ZrIrP [Pnma] by r2SCAN+SOC => density of states within about 0.4 eV of the Fermi level 0.228 states/eV per atom
PtMn [P4/mmm] by mBEEF => density of states within about 0.4 eV of the Fermi level 0.395 states/eV per atom, largest spin moment on one atom 3.953 μB [experimental value: ordered moment = 4.3 μB (for Mn, neutron diffraction)]
tetragonal Pt$_{5}$GaAs (platinum gallium arsenide) [P4/mmm], Ge$_{As}$, 1 out of 4 by HSE => density of states within about 0.4 eV of the Fermi level 0.172 states/eV per atom
cubic ordered W$_{0.375}$Mo$_{0.625}$ [Im$\bar{3}$m], Pb$_{Mo}$ (next to 8 Mo), 1 out of 20 by r2SCAN+rVV10 => density of states within about 0.4 eV of the Fermi level 0.488 states/eV per atom
hexagonal Zr$_{5}$AgSn$_{3}$ intermetallic [P6$_{3}$/mcm], neutral V$_{Ag}$, periodic cell with 36 atoms by r²SCAN => density of states within about 0.4 eV of the Fermi level 0.686 states/eV per atom
rock-salt InAs [Fm-3m], Ta substituting for In, 1 in 16 by r²SCAN => density of states within about 0.4 eV of the Fermi level 0.432 states/eV per atom
cubic CdO (cadmium oxide) [Fm$\bar{3}$m], Br$_{O}$, 1 out of 16 by HSE => density of states within about 0.4 eV of the Fermi level 0.033 states/eV per atom
Ir4Rh5 [I4/mmm], neutral Rh-on-Ir antisite, 27-atom cell by GGA-PBEsol => density of states within about 0.4 eV of the Fermi level 1.131 states/eV per atom
orthorhombic LaRhNiAl$_{2}$ intermetallic [Cmme], Ir$_{Rh}$, 1 out of 6 by r2SCAN+SOC => density of states within about 0.4 eV of the Fermi level 0.602 states/eV per atom
TiNb2C2 [C2/c] by HSE => density of states within about 0.4 eV of the Fermi level 0.397 states/eV per atom
CdI2-type HfTe$_{2}$, Pt$_{Hf}$, 1 out of 9 by r2SCAN+rVV10 => density of states within about 0.4 eV of the Fermi level 0.226 states/eV per atom
NbSnPtS6 [P3m1], neutral S vacancy (site 2 of 6), 36-atom cell by r²SCAN => density of states within about 0.4 eV of the Fermi level 0.226 states/eV per atom
B2 YIn [Pm$\bar{3}$m], Hf$_{Y}$, 1 out of 16 by r2SCAN+D3(BJ)-ATM+SOC => density of states within about 0.4 eV of the Fermi level 0.565 states/eV per atom
hexagonal CoPtNi$_{6}$ intermetallic [P$\bar{6}$m2], neutral V$_{Ni}$ (site 1 of 2), periodic cell with 24 atoms by BEEF-vdW => density of states within about 0.4 eV of the Fermi level 1.455 states/eV per atom, spin polarisation near the Fermi level -68.55 %, net spin moment of the cell 17.27 μB, largest spin moment on one atom 1.897 μB
hexagonal InSn intermetallic [P$\bar{6}$m2] by r²SCAN (remark: doubtful) => density of states within about 0.4 eV of the Fermi level 0.464 states/eV per atom
trigonal Sr$_{3}$NiAl$_{3}$Ge$_{2}$ (strontium nickel aluminum germanide) [P31m] by GGA-PBEsol => density of states within about 0.4 eV of the Fermi level 0.450 states/eV per atom
hexagonal V$_{3}$Pd$_{4}$ intermetallic [P6/mmm], neutral v$_{V}$, periodic cell with 28 atoms by HSE => density of states within about 0.4 eV of the Fermi level 0.692 states/eV per atom
tetragonal CsAgCl$_{3}$ (cesium silver chloride) [I4/mmm], neutral V$_{Cl}$ (5-fold site), periodic cell with 40 atoms by DFT-LDA => density of states within about 0.4 eV of the Fermi level 0.239 states/eV per atom
hexagonal ScZrPd$_{4}$Ga$_{2}$ intermetallic [P$\bar{6}$m2], neutral Sc$_{Zr}$, periodic cell with 32 atoms by r²SCAN => density of states within about 0.4 eV of the Fermi level 0.542 states/eV per atom
Fe3Si [Fm-3m], Mn substituting for Fe (next to 4 Fe and 4 Si), 4.17% Mn by vdW-DF2 (remark: doubtful) => density of states within about 0.4 eV of the Fermi level 0.900 states/eV per atom, spin polarisation near the Fermi level 35.39 %, net spin moment of the cell 30.97 μB, largest spin moment on one atom 2.356 μB
trigonal Pt1 S3 Sn1 Te1 [P3m1], Br$_{S}$ (site 2 of 3), 1 out of 12 by HSE => density of states within about 0.4 eV of the Fermi level 0.278 states/eV per atom
NbSi3C4 [Pm], Ge substituting for C (site 1 of 8), 1 in 16 by GGA-PBEsol => density of states within about 0.4 eV of the Fermi level 0.219 states/eV per atom
MAX-phase Nb$_{2}$GaC by r2SCAN+SOC => density of states within about 0.4 eV of the Fermi level 0.388 states/eV per atom
tetragonal AgGa$_{2}$Se$_{4}$ (silver gallium selenide) [P$\bar{4}$2m] by GGA-PBEsol => density of states within about 0.4 eV of the Fermi level 0.409 states/eV per atom